Computed values

Calculations on Cu2ZrP2 (P-3m1) (+4.5% uniaxial strain along [0001]) with DFT-LDA yield a density of states within about 0.2 eV of the Fermi level of 0.166 states/eV per atom, an energy relative to the unstrained cell of 17.97 meV/atom and a uniaxial stress, positive in tension of 8.393 GPa.
With DFT-LDA, we obtain for Si2Se (Cmcm) (at 2 GPa) a volume of 20.9 Å³ per atom.
Calculations on Au₂AgPdIn₂ (P4̄m2) with GGA-PBEsol yield an energy of formation of -0.11 eV per atom.
Calculations on SrCuBiTe3 (P21/m) with PET-OMat-S (machine-learned potential) (remark: without LO-TO splitting) yield a top optical phonon of 158 cm⁻¹.